At the AM05 level, Ba8Cu5AuZn2 in Fmm2 (remark: doubtful: it includes the strain energy of another functional's geometry) shows an energy of mixing from Ba4Au3Zn and Ba4Cu3Zn in the Pmm2 structure of -1.840 meV/atom.